{"compound": "Ag4In5", "space_group": "#12", "method": "DFT (r2SCAN)", "volume [Å³/atom]": 22.1}
{"compound": "Li2PdBr6", "space_group": "#162", "system": "ultrathin sheet, 2 layers", "method": "HSEsol", "ionization energy [eV]": 7.85}